Calculated properties

[optB88-vdW//r2SCAN+rVV10] amorphous SiO2 at 4.1 OH per nm² with surface O-MoO2Br* formed via O-H* + MoO2Br2 → O-MoO2Br* + HBr, reaction MoO2Br* + H2 → MoHOBr(OH)*, A = 1.45 nm² per cell (remark: not checked against measurements; a lower path may exist; one patch of a glass that a learned potential made; the slab has a lower form): activation barrier from the adsorbed state = 1.62 eV, saddle-point energy relative to the isolated reactants = 1.44 eV
[HSE06-D3(BJ)//r2SCAN+rVV10] Si(100)-(2×1):H with one H per dimer atom, reaction Si-H* + HfCpCl3 → Si-Cl* + HfH(C5H5)Cl2 (HfCpCl3 = trichloro(cyclopentadienyl)hafnium), A = 1.18 nm² per cell (remark: r2SCAN+rVV10 missed its lab check on barriers): activation barrier from the adsorbed state = 1.14 eV, saddle-point energy relative to the isolated reactants = 0.47 eV